Simulation summary

PET-OMat-S (machine-learned potential) gives GaMnPt₂ in Fm-3m, #225 (remark: doubtful: the cell is unstable against strain in DFT) a C11 of 90.29 GPa, a C12 of 202.5 GPa and a C44 of 65.95 GPa.

PBE predicts that MoCo in Pm-3m, #221 (remark: doubtful: the cell is unstable against strain in DFT) has a C11 of 177.6 GPa, a C12 of 252.8 GPa and a C44 of 112.2 GPa.

PET-MAD-S 1.6 (machine-learned potential) gives Mg2PbP2 in P-4m2 a C11 of 93.03 GPa, a C12 of 38.35 GPa, a C13 of 32.74 GPa, a C33 of 112.8 GPa and a C44 of -1.43 GPa.

PBEsol gives AgK₅Te₃ in P-62m, #189 a C11 of 22.99 GPa, a C12 of 19.16 GPa, a C13 of 0.10 GPa, a C33 of 19.38 GPa and a C44 of -3.89 GPa.

PBEsol gives Ga₆Y in Pm-3m, #221 (remark: doubtful: the cell is unstable against strain in DFT) a C11 of 101.1 GPa, a C12 of 13.21 GPa and a C44 of -22.05 GPa.

SevenNet-l3i5 (machine-learned potential) gives InBN2 in P3m1 a C11 of 87.52 GPa, a C12 of 326.1 GPa, a C13 of 123.8 GPa, a C33 of 491.1 GPa and a C44 of 50.53 GPa.

MACE-MPA-0 (machine-learned potential) predicts that Au2CoSn in Fm-3m has a C11 of 96.59 GPa, a C12 of 113.4 GPa and a C44 of 17.28 GPa.

r2SCAN+rVV10 gives ZrS2 in Fm-3m a C11 of 241.8 GPa, a C12 of 49.58 GPa and a C44 of -3.22 GPa.

SevenNet-0+D3(BJ) (machine-learned potential) gives cuprous oxide in Pn-3m, #224 a C11 of 120.0 GPa, a C12 of 119.8 GPa and a C44 of -12.72 GPa. As measured, it has a C11 of 121 GPa, a C12 of 108.6 GPa (cuprite, 293 K) and a C44 of 13.6 GPa (cuprite, 293 K).

PET-OMAD-S (machine-learned potential) gives PbIn in Pm-3m, #221 (with the lattice vectors of LiPb) a C11 of 134.4 GPa, a C12 of 143.0 GPa and a C44 of 46.40 GPa.

PET-OMat-S (machine-learned potential) predicts that In₄BP₃As₂ in R3m, #160 has a C11 of 64.70 GPa, a C12 of 65.52 GPa, a C13 of 35.99 GPa, a C33 of 131.7 GPa and a C44 of 26.18 GPa.

SevenNet-l3i5+D3(BJ) (machine-learned potential) predicts that BiAgO₂ in P4mm, #99 has a C11 of 59.78 GPa, a C12 of 94.66 GPa, a C13 of 35.65 GPa, a C33 of 40.67 GPa and a C44 of 14.25 GPa.